Computed values

| formula | space group | case | theory | remark | result |
|---|---|---|---|---|---|
| low quartz (silicon(IV) oxide) | - | S–Zr defect pair (S(O)–Zr(Si)), charge -1, spin 1/2, about C1 symmetry, nucleus: Zr with 3 O at 1.97 to 2.00 Å and 1 S at 2.47 Å, part of the defect and with the most spin | r²SCAN on HSE06 geometries | hardly checked against measurements for such a metal; the orbital term is left out, and may be large; the isotropic part lacks core polarization; in a test radical the isotropic part was over 25% off the all-electron value | axial ⁹¹Zr hyperfine coupling b (A∥ = a + 2b) -9.14 MHz |
| migration of the N atom deeper into Cu at its (100) surface | - | 3 N adatoms per cell (5.1 per nm²), the least tightly bound one going from its lowest-energy adsorbed state to its lowest-energy absorbed state up to 2.15 Å deep, the rest staying on the surface | rev-vdW-DF2 + harmonic transition-state theory | not checked against measurements; metastable, as a structure with two adatoms bonded lies lower | log10 of the rate constant in s⁻¹ (200 °C) -1.6; log10 of the rate constant in s⁻¹ (300 °C) 1.0; log10 of the rate constant in s⁻¹ (400 °C) 2.7 |
| rearranged bare monoclinic ZrO₂(001) after adsorption of 5.6 HF/nm² | - | reaction HF(g) → HF(surface, split or whole), cell area 1.07 nm² | rev-vdW-DF2//r²SCAN+rVV10 | not checked against measurements; a rebuilt layer, which a real surface needn't reach | mean reaction energy (from zero up to this coverage) -1.90 eV; mean reaction energy (from 2.8 per nm² up to this coverage) -1.63 eV |
| cubic scandium sesquioxide | Ia3̄, No. 206 | La–vacancy defect pair (La(Sc)–V(Sc)), minimum-energy geometry along the jump path | DFT-HSE06 | a rival form or path lies close; not checked against measurements | lowest principal value of the elastic dipole (positive if it expands the crystal) (charge -3, Fermi level at the valence band top) 20.1 eV; middle principal value of the elastic dipole (positive if it expands the crystal) (charge -3, Fermi level at the valence band top) 31.0 eV; highest principal value of the elastic dipole (positive if it expands the crystal) (charge -3, Fermi level at the valence band top) 32.7 eV |